Simulation summary

When PaRuSi2 (Cmcm) is calculated with r2SCAN meta-GGA, the theoretical density is 9.33 g/cm³, the formation energy ΔEcp relative to the most competing phases is 17 meV atom⁻¹, the E_coh is 6.28 eV/atom and the electronic density of states at the Fermi level N(EF) is 0.69 per eV per atom.

We ran r2SCAN+rVV10 on HfF₄ (C2/m) and found that its theoretical density is 6.81 g/cm³ and its E_coh is 6.00 eV/atom. As measured, HfF4 (C2/c) has a cohesive energy of 5.97 eV per atom (heats of formation). As measured, HfF4 (monoclinic, C2/c) has a density of 7.1 g/cm³ (298 K).